First-principles data

Q: What does r²SCAN give for As_Si-Al_Si in α-quartz O₂Si (N↑ − N↓ equivalent to 1 μB at q = +1 and 0 μB at q = 0)?
A: The mass-weighted structural difference ΔQ = (Σ mi ΔR_i²)^½ between charge states +1 and 0 is 1.26 amu^½ Å and the largest shift in atomic position between the relaxed +1 and 0 charge states is 0.10 Å.

Task: estimate the DFT-LDA result for cubic zinc-blende Zn₀.₆₇Mg₀.₃₃O with Si substituted on 4.17% of the cation sites and 4.17% of the cation sites left vacant for charge compensation (fully relaxed Zn₂₈Mg₁₆Si₂O₄₈ supercell, one special quasi-random structure) (remark: not checked against measurements).
Answer: E − Ewz 39.8 meV per formula unit

Q: What does transition-state theory on ωB97M-V//r²SCAN+rVV10 give for the reaction GaCl3(g) → GaCl2* + Cl* (dissociative adsorption; GaCl2 goes to the Sb atom and Cl to the Al atom) at two bonded surface atoms (bare Al and bare Sb) on clean AlSb(110) (1.61 nm² cell) (remark: r2SCAN+rVV10 missed its lab check on barriers; the saddle may be that of another motion)?
A: The log10(k/s⁻¹) from the adsorbed state at 400 °C is 9.2, the log10(k/s⁻¹) from the adsorbed state at 550 °C is 9.9 and the log10(k/s⁻¹) from the adsorbed state at 700 °C is 10.4.

Task: estimate the PBEsol at r²SCAN's lattice result for O_P-O_P in GaP (charge -2, C1 symmetry, local vibrational mode: the 2nd highest of 5, shared by the defect's O and O) (remark: the cell may be too small).
Answer: harmonic mode frequency ω (64-site supercell, Brillouin zone sampled at one point) 485 cm⁻¹

Task: estimate the ωB97X-D3(BJ) result for the gas-phase oxidative addition Ru(C2H5)Cp(CO) + PH3 → RuH(C2H5)(PH2)Cp(CO).
Answer: first reactant's Hirshfeld charge on ruthenium 0.29 e, length of the phosphorus–hydrogen bond that reacts in the second reactant 1.42 Å, P–H Mayer bond order in the second reactant (reacting bond) 0.98 and Hirshfeld charge on P in the second reactant 0.02 e

Task: estimate the r²SCAN result for an O atom (bonded to 1 In, 1 Ga and 1 Zn; 2.79 Å from the defect) at an O vacancy holding two H (charge 0; as two H on metals; the missing O was bonded to 1 In and 2 Ga; nearest metals Ga at 2.0 Å, In at 2.1 Å, Ga at 2.5 Å, In at 3.0 Å and Ga at 3.4 Å) in amorphous phase of In-Ga-Zn-O with 2:3:1 cation stoichiometry (remark: such values missed their lab check; a learned potential made the glass).
Answer: ¹⁷O quadrupolar coupling constant C_Q 4.95 MHz and quadrupolar asymmetry 0.16

Task: estimate the optB86b-vdW on r²SCAN geometries result for Bi migration by the vacancy mechanism in Rh (space group Fm-3m) (on Rh's site, paired with a vacancy of Rh) (remark: not checked against measurements).
Answer: migration energy for three-dimensional diffusion 1.99 eV, E_saddle,max (solute hops) − E_min (solute–vacancy pair) 0.71 eV and vacancy–solute binding energy, positive for attraction 0.68 eV

Task: estimate the DD-PBE0 on HSE06 geometries result for Ge on Hf's site in HfSiO4 (space group I41/amd) (charge +1, spin 1/2, about C1 symmetry, nucleus: O with 1 Si at 1.68 Å, 1 Ge at 1.93 Å and 1 Hf at 2.37 Å, 2.62 Å from the atom with the most spin).
Answer: ¹⁷O A_iso -6.70 MHz, electron–nuclear dipolar coupling constant T for ¹⁷O (A∥ = A_iso + 2T) -3.48 MHz and Voronoi spin population of the atom 0.017 electrons

Q: What does r²SCAN+rVV10 on rescaled r²SCAN geometries give for Ar at a vacancy trap on the Si sublattice of Si₂Ti (space group Cmcm) (Ar–vacancy complex on the most favourable inequivalent Si site, first shell 4 Ti and 8 Si, with vacancy formation, Ar drawn from the gas phase, Si reservoir the pure element) (remark: not checked against measurements)?
A: The solution energy without ZPE correction is 6.83 eV and the solution energy with zero-point vibrational energy (ZPVE) evaluated at the r2SCAN level is 6.87 eV.

Task: estimate the HSE result for an O vacancy near the interface of SiO2 on Si3N4 (model 2) (d = 5.4 Å from interface 1 into a-SiO₂, local coordination 2 × Si) (remark: one site in one model; one charge is only metastable; the carrier is trapped on other atoms nearby; its rebonding leaves an atom further out short of a bond; this method missed its lab check; includes rebonding).
Answer: vertical trap level ET − EV(a-Si₃N₄) for charge +1 → 0 4.13 eV, reorganization energy in the final charge state, q = +1 → 0 4.37 eV and mass-weighted atomic displacement on charge capture or emission, ΔQ (+1/0) 16.9 amu^½ Å

Task: estimate the ωB97M-V/SMD//B3LYP-D4 result for Si-H bond breaking by aqueous HF₂⁻ etchant on silicon (Si(SiH₃)₃-H cluster model) (associative pathway, 4 additional explicit waters, etchant concentration 1 mol/L) (remark: this method missed its lab check).
Answer: ΔG(separated reactants → reactant complex) at 25 °C 28.5 kJ mol⁻¹, first transition-state Gibbs energy referenced to infinitely separated reactants (silicon–fluorine bond formation and 2 hydrogen transfers, 25 °C) 70.8 kJ mol⁻¹, Gibbs free energy of the intermediate (adduct) relative to the separated reactants at 25 °C 65.0 kJ mol⁻¹, relative Gibbs energy of TS2 (Si-H cleavage and H transfer, 25 °C, separated reactants = 0) 87.8 kJ mol⁻¹ and relative free energy of the product complex (PC) at 25 °C, with the sum of the isolated reactants set to zero -31.2 kJ mol⁻¹

Task: estimate the r²SCAN ΔSCF on r²SCAN+rVV10 geometries result for an O atom (in a molecule with no bond to the surface; bonded to H and C; accepting an H bond from N, donating an H bond to N) of intact adsorbed BuOH on β-Si₃N₄(0001) surface with 6.0 NH₂ and 6.0 NH groups per nm² (coverage = 0.67/nm2) (remark: not checked against measurements).
Answer: core-level O 1s binding-energy shift (relative to O bonded to H and C in gaseous BuOH) -2.52 eV, initial-state part of the O 1s shift (relative to O bonded to H and C in gaseous BuOH) -0.96 eV and final-state (screening) part of the O 1s shift (relative to O bonded to H and C in gaseous BuOH) -1.56 eV

Q: What does r²SCAN with semicore states give for a Zn atom (bonded to 5 O at 1.95 to 2.33 Å) in amorphous gallium zinc oxide with an atomic Ga:Zn ratio of 5:1 (defect-free, melt-quenched sample 4) (remark: such values missed their lab check; a learned potential made the glass; the sign means little, as η is near 1)?
A: The ⁶⁷Zn quadrupolar coupling constant C_Q is -14.1 MHz.

Task: estimate the LAK on r²SCAN geometries result for a Zn atom (bonded to 4 O; 3.93 Å from the defect) (the lower in coupling of 2 such) at an O vacancy holding one H (charge +1; as H on metal; the missing O was bonded to 1 Ga and 3 Zn; nearest metals Zn at 1.7 Å, Zn at 2.1 Å, Zn at 2.2 Å, Ga at 3.0 Å and Zn at 3.4 Å) in amorphous gallium zinc oxide with an atomic Ga:Zn ratio of 1:5 (remark: such values missed their lab check; a learned potential made the glass).
Answer: ⁶⁷Zn quadrupolar coupling constant C_Q -16.1 MHz

Task: estimate the HISS result for missing oxygen atom in amorphous In-Zn oxide with an In-to-Zn atomic ratio of 2:1 (23 sampled electron trap sites, EF at the CBM) (remark: a learned potential made the glass; not checked against measurements).
Answer: proportion of sites with a stable charge of +2 65 % and proportion of sites with a stable charge of 0 35 %

Task: estimate the r²SCAN+rVV10 result for a gain peak (mostly the C-H stretch of CH3 bonded to N; the 3rd highest in wavenumber of 3 such) in the infrared difference spectrum (after less before, reacting groups only, field normal to the surface, 20 cm-1 line width) of the step O-H* + Hf(NMe2)4 → O-Hf(NMe2)3* + HNMe2 on hydroxylated MgO(111), with 13.1 bridging OH per nm² (0.9 nm² cell) (remark: not checked against measurements; the product may have lower forms).
Answer: increase in infrared intensity per cell (equivalent single line of the same height) 8.5 km/mol